At the Boltzmann equation in PET-MAD, on a structure that the potential relaxed and DFT didn't level, MgAl2S4 (P-3m1) (temperature: 300) shows a MLIP-BTE ⟨κ_lat⟩ at 300 K of 17.04 W/(m·K), a mean lattice contribution to the thermal conductivity at 300 K with all elements monoisotopic (Boltzmann equation, machine-learnt potential) of 17.24 W/(m·K), a MLIP-predicted mean relative line width of the phonon modes at 300 K from the Peierls-Boltzmann equation of 1.00 %, a relative coherence contribution to the lattice thermal conductivity at 300 K (BTE, machine-learned potential) of 1.00 %, a 4ph share of the total scattering rate of heat-carrying phonons at 300 K (phonon BTE with an ML potential) of 5.0 % and a Λ_50 at 300 K (phonon BTE, MLIP) of 55.3 nm.
At the Boltzmann equation in PET-MAD, on a structure that the potential relaxed and DFT didn't level, Cu3PdO4 (Cmmm, no. 65) (temperature: 300) shows a MLIP-BTE ⟨κ_lat⟩ at 300 K of 29.17 W/(m·K), a maximum directional lattice thermal conductivity κ_lat at T = 300 K (BTE with MLIP force constants) of 34.53 W/(m·K), a min. principal κ_L (300 K, BTE, MLIP) of 26.36 W/(m·K), an anisotropy factor κ_lat(max)/κ_lat(min) at T = 300 K from the BTE with MLIP force constants of 1.31, a mean lattice contribution to the thermal conductivity at 300 K with all elements monoisotopic (Boltzmann equation, machine-learnt potential) of 29.92 W/(m·K) and a MLIP-predicted mean relative line width of the phonon modes at 300 K from the Peierls-Boltzmann equation of 1.14 %.
At the Boltzmann equation in PET-MAD, on a structure that the potential relaxed and DFT didn't level, CsKHfO3 (Pnma) (temperature: 300) shows a MLIP-BTE ⟨κ_lat⟩ at 300 K of 1.68 W/(m·K), a maximum directional lattice thermal conductivity κ_lat at T = 300 K (BTE with MLIP force constants) of 2.87 W/(m·K), a min. principal κ_L (300 K, BTE, MLIP) of 1.04 W/(m·K), an anisotropy factor κ_lat(max)/κ_lat(min) at T = 300 K from the BTE with MLIP force constants of 2.76, a mean lattice contribution to the thermal conductivity at 300 K with all elements monoisotopic (Boltzmann equation, machine-learnt potential) of 1.69 W/(m·K) and a MLIP-predicted mean relative line width of the phonon modes at 300 K from the Peierls-Boltzmann equation of 3.10 %.
According to Boltzmann equation in PET-MAD, on a structure that the potential relaxed and DFT didn't, ZnAl4P4S (Imm2, no. 44) (temperature: 300, grain: 20) has a MLIP-BTE ⟨κ_lat⟩ at 300 K of 16.05 W/(m·K), a maximum directional lattice thermal conductivity κ_lat at T = 300 K (BTE with MLIP force constants) of 20.27 W/(m·K), a min. principal κ_L (300 K, BTE, MLIP) of 8.69 W/(m·K), an anisotropy factor κ_lat(max)/κ_lat(min) at T = 300 K from the BTE with MLIP force constants of 2.33, a mean lattice contribution to the thermal conductivity at 300 K with all elements monoisotopic (Boltzmann equation, machine-learnt potential) of 16.33 W/(m·K) and a MLIP-predicted mean relative line width of the phonon modes at 300 K from the Peierls-Boltzmann equation of 0.80 %.
According to Boltzmann equation in PET-MAD, on a structure that the potential relaxed and DFT didn't, PbCu2O2 (C2/c, no. 15) (temperature: 300) has a MLIP-BTE ⟨κ_lat⟩ at 300 K of 3.06 W/(m·K), a maximum directional lattice thermal conductivity κ_lat at T = 300 K (BTE with MLIP force constants) of 3.67 W/(m·K), a min. principal κ_L (300 K, BTE, MLIP) of 2.60 W/(m·K), an anisotropy factor κ_lat(max)/κ_lat(min) at T = 300 K from the BTE with MLIP force constants of 1.41, a mean lattice contribution to the thermal conductivity at 300 K with all elements monoisotopic (Boltzmann equation, machine-learnt potential) of 3.08 W/(m·K) and a MLIP-predicted mean relative line width of the phonon modes at 300 K from the Peierls-Boltzmann equation of 2.03 %.
At the Boltzmann equation in PET-MAD, on a structure that the potential relaxed and DFT didn't level, LiGaSn2N4 (I-42m, no. 121) (temperature: 300) shows a MLIP-BTE ⟨κ_lat⟩ at 300 K of 45.81 W/(m·K), a maximum directional lattice thermal conductivity κ_lat at T = 300 K (BTE with MLIP force constants) of 49.00 W/(m·K), a min. principal κ_L (300 K, BTE, MLIP) of 39.45 W/(m·K), an anisotropy factor κ_lat(max)/κ_lat(min) at T = 300 K from the BTE with MLIP force constants of 1.24, a mean lattice contribution to the thermal conductivity at 300 K with all elements monoisotopic (Boltzmann equation, machine-learnt potential) of 53.06 W/(m·K) and a relative coherence contribution to the lattice thermal conductivity at 300 K (BTE, machine-learned potential) of 0.27 %.
According to Boltzmann equation in PET-MAD, on a structure that the potential relaxed and DFT didn't, Ag4Ba3Sr3Te14 (P6_3/m, no. 176) (temperature: 300) has a MLIP-BTE ⟨κ_lat⟩ at 300 K of 0.34 W/(m·K), a maximum directional lattice thermal conductivity κ_lat at T = 300 K (BTE with MLIP force constants) of 0.46 W/(m·K), a min. principal κ_L (300 K, BTE, MLIP) of 0.29 W/(m·K), an anisotropy factor κ_lat(max)/κ_lat(min) at T = 300 K from the BTE with MLIP force constants of 1.61, a mean lattice contribution to the thermal conductivity at 300 K with all elements monoisotopic (Boltzmann equation, machine-learnt potential) of 0.34 W/(m·K) and a MLIP-predicted mean relative line width of the phonon modes at 300 K from the Peierls-Boltzmann equation of 6.69 %.
According to Boltzmann equation in PET-MAD, on a structure that the potential relaxed and DFT didn't, Na3Au5S4 (R-3m, no. 166) (temperature: 300) has a MLIP-BTE ⟨κ_lat⟩ at 300 K of 0.96 W/(m·K), a maximum directional lattice thermal conductivity κ_lat at T = 300 K (BTE with MLIP force constants) of 1.45 W/(m·K), a min. principal κ_L (300 K, BTE, MLIP) of 0.71 W/(m·K), an anisotropy factor κ_lat(max)/κ_lat(min) at T = 300 K from the BTE with MLIP force constants of 2.06, a mean lattice contribution to the thermal conductivity at 300 K with all elements monoisotopic (Boltzmann equation, machine-learnt potential) of 0.96 W/(m·K) and a MLIP-predicted mean relative line width of the phonon modes at 300 K from the Peierls-Boltzmann equation of 4.30 %.
At the Boltzmann equation in PET-MAD, on a structure that the potential relaxed and DFT didn't level, Al2O3 (C2/m) (temperature: 300) shows a MLIP-BTE ⟨κ_lat⟩ at 300 K of 36.19 W/(m·K), a maximum directional lattice thermal conductivity κ_lat at T = 300 K (BTE with MLIP force constants) of 45.49 W/(m·K), a min. principal κ_L (300 K, BTE, MLIP) of 25.71 W/(m·K), an anisotropy factor κ_lat(max)/κ_lat(min) at T = 300 K from the BTE with MLIP force constants of 1.77, a mean lattice contribution to the thermal conductivity at 300 K with all elements monoisotopic (Boltzmann equation, machine-learnt potential) of 36.26 W/(m·K) and a MLIP-predicted mean relative line width of the phonon modes at 300 K from the Peierls-Boltzmann equation of 0.73 %. Experiment gives Al2O3 (corundum, R-3c) a thermal conductivity of 40 W/(m K).
According to Boltzmann equation in PET-MAD, on a structure that the potential relaxed and DFT didn't, PdPt3S4 (P4_2/m, no. 84) (temperature: 300) has a MLIP-BTE ⟨κ_lat⟩ at 300 K of 22.73 W/(m·K), a maximum directional lattice thermal conductivity κ_lat at T = 300 K (BTE with MLIP force constants) of 23.18 W/(m·K), a min. principal κ_L (300 K, BTE, MLIP) of 21.83 W/(m·K), an anisotropy factor κ_lat(max)/κ_lat(min) at T = 300 K from the BTE with MLIP force constants of 1.06, a mean lattice contribution to the thermal conductivity at 300 K with all elements monoisotopic (Boltzmann equation, machine-learnt potential) of 24.82 W/(m·K) and a MLIP-predicted mean relative line width of the phonon modes at 300 K from the Peierls-Boltzmann equation of 0.25 %.
At the Boltzmann equation in PET-MAD, on a structure that the potential relaxed and DFT didn't level, CoGa3O6 (R-3) (temperature: 300) shows a MLIP-BTE ⟨κ_lat⟩ at 300 K of 9.95 W/(m·K), a maximum directional lattice thermal conductivity κ_lat at T = 300 K (BTE with MLIP force constants) of 10.58 W/(m·K), a min. principal κ_L (300 K, BTE, MLIP) of 8.70 W/(m·K), an anisotropy factor κ_lat(max)/κ_lat(min) at T = 300 K from the BTE with MLIP force constants of 1.22, a mean lattice contribution to the thermal conductivity at 300 K with all elements monoisotopic (Boltzmann equation, machine-learnt potential) of 9.98 W/(m·K) and a MLIP-predicted mean relative line width of the phonon modes at 300 K from the Peierls-Boltzmann equation of 2.19 %.
At the Boltzmann equation in PET-MAD, on a structure that the potential relaxed and DFT didn't level, AgGaSi2As4 (I-4, no. 82) (temperature: 300, grain: 50) shows a MLIP-BTE ⟨κ_lat⟩ at 300 K of 7.03 W/(m·K), a maximum directional lattice thermal conductivity κ_lat at T = 300 K (BTE with MLIP force constants) of 7.84 W/(m·K), a min. principal κ_L (300 K, BTE, MLIP) of 5.41 W/(m·K), an anisotropy factor κ_lat(max)/κ_lat(min) at T = 300 K from the BTE with MLIP force constants of 1.45, a mean lattice contribution to the thermal conductivity at 300 K with all elements monoisotopic (Boltzmann equation, machine-learnt potential) of 7.10 W/(m·K) and a MLIP-predicted mean relative line width of the phonon modes at 300 K from the Peierls-Boltzmann equation of 0.97 %.
According to Boltzmann equation in PET-MAD, on a structure that the potential relaxed and DFT didn't, LaAl7O12 (R-3) (temperature: 300) has a MLIP-BTE ⟨κ_lat⟩ at 300 K of 6.44 W/(m·K), a maximum directional lattice thermal conductivity κ_lat at T = 300 K (BTE with MLIP force constants) of 7.38 W/(m·K), a min. principal κ_L (300 K, BTE, MLIP) of 5.97 W/(m·K), an anisotropy factor κ_lat(max)/κ_lat(min) at T = 300 K from the BTE with MLIP force constants of 1.24, a mean lattice contribution to the thermal conductivity at 300 K with all elements monoisotopic (Boltzmann equation, machine-learnt potential) of 6.44 W/(m·K) and a MLIP-predicted mean relative line width of the phonon modes at 300 K from the Peierls-Boltzmann equation of 1.41 %.
According to Boltzmann equation in PET-MAD, on a structure that the potential relaxed and DFT didn't, AgInTeSe (I212121) (temperature: 300) has a MLIP-BTE ⟨κ_lat⟩ at 300 K of 0.95 W/(m·K), a maximum directional lattice thermal conductivity κ_lat at T = 300 K (BTE with MLIP force constants) of 1.09 W/(m·K), a min. principal κ_L (300 K, BTE, MLIP) of 0.89 W/(m·K), an anisotropy factor κ_lat(max)/κ_lat(min) at T = 300 K from the BTE with MLIP force constants of 1.22, a mean lattice contribution to the thermal conductivity at 300 K with all elements monoisotopic (Boltzmann equation, machine-learnt potential) of 0.96 W/(m·K) and a MLIP-predicted mean relative line width of the phonon modes at 300 K from the Peierls-Boltzmann equation of 5.89 %.
At the Boltzmann equation in PET-OMat, on a structure that the potential relaxed and DFT didn't level, GdInO3 (R-3) (temperature: 300) shows a MLIP-BTE ⟨κ_lat⟩ at 300 K of 6.92 W/(m·K), a maximum directional lattice thermal conductivity κ_lat at T = 300 K (BTE with MLIP force constants) of 7.14 W/(m·K), a min. principal κ_L (300 K, BTE, MLIP) of 6.47 W/(m·K), an anisotropy factor κ_lat(max)/κ_lat(min) at T = 300 K from the BTE with MLIP force constants of 1.10, a mean lattice contribution to the thermal conductivity at 300 K with all elements monoisotopic (Boltzmann equation, machine-learnt potential) of 6.94 W/(m·K) and a MLIP-predicted mean relative line width of the phonon modes at 300 K from the Peierls-Boltzmann equation of 2.66 %.
According to Boltzmann equation in PET-MAD, on a structure that the potential relaxed and DFT didn't, Li2Zn5Ge5O4N8 (I-4, no. 82) (temperature: 300) has a MLIP-BTE ⟨κ_lat⟩ at 300 K of 24.76 W/(m·K), a maximum directional lattice thermal conductivity κ_lat at T = 300 K (BTE with MLIP force constants) of 30.69 W/(m·K), a min. principal κ_L (300 K, BTE, MLIP) of 12.90 W/(m·K), an anisotropy factor κ_lat(max)/κ_lat(min) at T = 300 K from the BTE with MLIP force constants of 2.38, a mean lattice contribution to the thermal conductivity at 300 K with all elements monoisotopic (Boltzmann equation, machine-learnt potential) of 27.46 W/(m·K) and a MLIP-predicted mean relative line width of the phonon modes at 300 K from the Peierls-Boltzmann equation of 0.59 %.
According to Boltzmann equation in PET-MAD, on a structure that the potential relaxed and DFT didn't, HfTaFeCuSn2 (Pmm2, no. 25) (temperature: 300) has a MLIP-BTE ⟨κ_lat⟩ at 300 K of 10.11 W/(m·K), a maximum directional lattice thermal conductivity κ_lat at T = 300 K (BTE with MLIP force constants) of 11.24 W/(m·K), a min. principal κ_L (300 K, BTE, MLIP) of 7.87 W/(m·K), an anisotropy factor κ_lat(max)/κ_lat(min) at T = 300 K from the BTE with MLIP force constants of 1.43, a mean lattice contribution to the thermal conductivity at 300 K with all elements monoisotopic (Boltzmann equation, machine-learnt potential) of 10.25 W/(m·K) and a MLIP-predicted mean relative line width of the phonon modes at 300 K from the Peierls-Boltzmann equation of 0.70 %.
At the Boltzmann equation in PET-MAD, on a structure that the potential relaxed and DFT didn't level, Na2PbCd3O6 (P3_112, no. 151) (temperature: 300) shows a MLIP-BTE ⟨κ_lat⟩ at 300 K of 2.34 W/(m·K), a maximum directional lattice thermal conductivity κ_lat at T = 300 K (BTE with MLIP force constants) of 2.67 W/(m·K), a min. principal κ_L (300 K, BTE, MLIP) of 1.66 W/(m·K), an anisotropy factor κ_lat(max)/κ_lat(min) at T = 300 K from the BTE with MLIP force constants of 1.61, a mean lattice contribution to the thermal conductivity at 300 K with all elements monoisotopic (Boltzmann equation, machine-learnt potential) of 2.35 W/(m·K) and a MLIP-predicted mean relative line width of the phonon modes at 300 K from the Peierls-Boltzmann equation of 4.07 %.
At the Boltzmann equation in PET-MAD, on a structure that the potential relaxed and DFT didn't level, Pt2GeP2S (P2_1, no. 4) (temperature: 300) shows a MLIP-BTE ⟨κ_lat⟩ at 300 K of 30.54 W/(m·K), a maximum directional lattice thermal conductivity κ_lat at T = 300 K (BTE with MLIP force constants) of 31.49 W/(m·K), a min. principal κ_L (300 K, BTE, MLIP) of 29.84 W/(m·K), an anisotropy factor κ_lat(max)/κ_lat(min) at T = 300 K from the BTE with MLIP force constants of 1.06, a mean lattice contribution to the thermal conductivity at 300 K with all elements monoisotopic (Boltzmann equation, machine-learnt potential) of 31.58 W/(m·K) and a MLIP-predicted mean relative line width of the phonon modes at 300 K from the Peierls-Boltzmann equation of 0.29 %.
At the Boltzmann equation in PET-MAD, on a structure that the potential relaxed and DFT didn't level, Cs2KAgAl4O8 (P-1) (temperature: 300) shows a MLIP-BTE ⟨κ_lat⟩ at 300 K of 1.21 W/(m·K), a maximum directional lattice thermal conductivity κ_lat at T = 300 K (BTE with MLIP force constants) of 1.67 W/(m·K), a min. principal κ_L (300 K, BTE, MLIP) of 0.42 W/(m·K), an anisotropy factor κ_lat(max)/κ_lat(min) at T = 300 K from the BTE with MLIP force constants of 3.99, a mean lattice contribution to the thermal conductivity at 300 K with all elements monoisotopic (Boltzmann equation, machine-learnt potential) of 1.21 W/(m·K) and a MLIP-predicted mean relative line width of the phonon modes at 300 K from the Peierls-Boltzmann equation of 3.29 %.
According to Boltzmann equation in PET-MAD, on a structure that the potential relaxed and DFT didn't, Cs2Cd3GeSe6 (C2/c, no. 15) (temperature: 300) has a MLIP-BTE ⟨κ_lat⟩ at 300 K of 0.39 W/(m·K), a maximum directional lattice thermal conductivity κ_lat at T = 300 K (BTE with MLIP force constants) of 0.45 W/(m·K), a min. principal κ_L (300 K, BTE, MLIP) of 0.27 W/(m·K), an anisotropy factor κ_lat(max)/κ_lat(min) at T = 300 K from the BTE with MLIP force constants of 1.66, a mean lattice contribution to the thermal conductivity at 300 K with all elements monoisotopic (Boltzmann equation, machine-learnt potential) of 0.40 W/(m·K) and a MLIP-predicted mean relative line width of the phonon modes at 300 K from the Peierls-Boltzmann equation of 4.83 %.
According to Boltzmann equation in PET-MAD, on a structure that the potential relaxed and DFT didn't, MgRh2TiO6 (R3, no. 146) (temperature: 300) has a MLIP-BTE ⟨κ_lat⟩ at 300 K of 15.85 W/(m·K), a maximum directional lattice thermal conductivity κ_lat at T = 300 K (BTE with MLIP force constants) of 17.62 W/(m·K), a min. principal κ_L (300 K, BTE, MLIP) of 14.96 W/(m·K), an anisotropy factor κ_lat(max)/κ_lat(min) at T = 300 K from the BTE with MLIP force constants of 1.18, a mean lattice contribution to the thermal conductivity at 300 K with all elements monoisotopic (Boltzmann equation, machine-learnt potential) of 15.90 W/(m·K) and a MLIP-predicted mean relative line width of the phonon modes at 300 K from the Peierls-Boltzmann equation of 1.33 %.
At the Boltzmann equation in PET-MAD, on a structure that the potential relaxed and DFT didn't level, Mg2Cd2BiSb7 (P1) (temperature: 300) shows a MLIP-BTE ⟨κ_lat⟩ at 300 K of 1.59 W/(m·K), a maximum directional lattice thermal conductivity κ_lat at T = 300 K (BTE with MLIP force constants) of 1.80 W/(m·K), a min. principal κ_L (300 K, BTE, MLIP) of 1.30 W/(m·K), an anisotropy factor κ_lat(max)/κ_lat(min) at T = 300 K from the BTE with MLIP force constants of 1.39, a mean lattice contribution to the thermal conductivity at 300 K with all elements monoisotopic (Boltzmann equation, machine-learnt potential) of 1.60 W/(m·K) and a MLIP-predicted mean relative line width of the phonon modes at 300 K from the Peierls-Boltzmann equation of 1.82 %.
At the Boltzmann equation in PET-OMat, on a structure that the potential relaxed and DFT didn't level, LiMnAlF6 (P321, no. 150) (temperature: 300) (remark: without scattering by spins) shows a MLIP-BTE ⟨κ_lat⟩ at 300 K of 2.58 W/(m·K), a maximum directional lattice thermal conductivity κ_lat at T = 300 K (BTE with MLIP force constants) of 2.79 W/(m·K), a min. principal κ_L (300 K, BTE, MLIP) of 2.48 W/(m·K), an anisotropy factor κ_lat(max)/κ_lat(min) at T = 300 K from the BTE with MLIP force constants of 1.12, a mean lattice contribution to the thermal conductivity at 300 K with all elements monoisotopic (Boltzmann equation, machine-learnt potential) of 2.60 W/(m·K) and a MLIP lattice thermal conductivity in the a direction at 300 K from the phonon BTE of 2.48 W/(m·K).